Simulation summary

With HSE06, we obtain for Cu3 Ti1 (space group #225) (remark: without LO-TO splitting) a highest optical phonon frequency at Γ of 267 cm^-1.
With optPBE-vdW, we obtain for ordered Mg0.2Cd0.4Zn0.4O (space group #160) a volume per atom of 14.1 Å³/atom.